Calculated properties

r²SCAN+rVV10 run on otherwise H-terminated Si(110), band of the Si-H stretch of SiH bonded to three Si (3 modes per cell) at the reacting site after the step SiHCl3(g) → SiHCl2* + Cl* (at two bonded surface atoms (bare Si and bare Si)), 1.3 nm² surface cell (remark: not checked against measurements; this method's intensities are noisy on Si and Ge, and weak ones by twofold or more; the product may have lower forms) finished: IIR per cell (E ⊥ surface) = 15 km/mol
rev-vdW-DF2//r²SCAN+rVV10 run on Mo (110), bare, reaction Mo(PhEt)2 → Mo(PhEt)* + PhEt* (Mo(PhEt)2 = bis(ethylbenzene)molybdenum), surface cell area 1.12 nm² (remark: r2SCAN+rVV10 missed its lab check on barriers; a higher saddle may lie on the way; crowded by its periodic images; the adsorbed molecule has a nearly broken bond; the saddle may be that of another motion) finished: energy barrier with respect to the adsorbed state = 0.61 eV